DFT results

GGA-PBEsol predicts that Zn4TeSeS2 in Cm has a ΔE$_f$ of -0.6 eV/atom. r²SCAN predicts that Hf$_4$CN$_3$ in C2/m, No. 12 (C2/m site ordering, fraction of unlike pairs = 38%) has a ΔE$_f$ of -1.8 eV/atom.